Computed values

Compound & Symmetry & Case & Functional & Remark & Result \\
\hline
NaAgPo & P4/nmm & - & r²SCAN & - & min. optical phonon freq. at Γ (imag. as negative) 10.15 cm⁻¹ \\
YGaAlN3 & P63mc & - & GGA-PBEsol & - & elastic stiffness coefficient c13 102.1 GPa; elastic stiffness coefficient c33 282.5 GPa; elastic stiffness coefficient c44 12.70 GPa; νH 0.385 \\
Cd3S2Te & P63mc & - & LAK & doubtful: it includes the strain energy of another functional's geometry & E_form -0.78 eV per atom \\
Ca3ZnN2O & P4/mmm & - & PET-OMAD-S (machine-learned potential) & - & min. optical phonon freq. at Γ (imag. as negative) 132.6 cm⁻¹; Tr(κL)/3 at 300 K 6.802 W m⁻¹ K⁻¹; κL (⊥ c, 300 K) 6.826 W m⁻¹ K⁻¹; phonon thermal conductivity along the c-axis at 300 K 6.753 W m⁻¹ K⁻¹; directionally averaged lattice thermal conductivity at 300 K without isotope scattering 6.973 W m⁻¹ K⁻¹ \\
Sr4GeS5 & I4 & - & optB88-vdW & - & E_form -2.15 eV per atom \\
Sn2Si3Ge5 & R3m & shear strain of +2.25% between the [0001] and [1-100] directions & r²SCANh & - & calculated band gap Eg 0.49 eV \\
Ag2InAuSn2 & P-4m2 & - & GGA-PBEsol & - & mean atomic volume 22.8 Å³ per atom \\
TiZn5 & P2/m & - & r²SCAN & - & N(E) within ~0.4 eV of EF 0.434 states/eV per atom; highest Gamma-point phonon wavenumber of the calculated cell 273.6 cm⁻¹ \\
Na2ScInI4Br2 & P-1 & - & GGA-PBEsol & - & E_form -1.34 eV per atom \\
Cu3AsSe3S & R3m & - & HSE & - & mean atomic volume 20.8 Å³ per atom \\
La2IrPd & Amm2 & - & r²SCAN & - & N(E) within ~0.2 eV of EF 0.542 states/eV per atom; average Fermi velocity 5.530 10⁵ m/s; polarization-averaged intraband plasma energy 4.423 eV; direction-averaged ρλ 15.25 10⁻¹⁶ Ω m² \\
Sc2CuAgSn2S6 & Cm & -1% [100] uniaxial strain & r²SCAN & - & mean atomic volume 21.5 Å³ per atom \\